Computed values

When orthorhombic TiAsTe (011) [No. 71] is calculated with BEEF-vdW, on RPBE's structures, the adsorption energy of H by BEEF-vdW is 0.75 eV, the adsorption energy of S by BEEF-vdW is -0.11 eV and the adsorption energy of H less that of S by BEEF-vdW is 0.87 eV.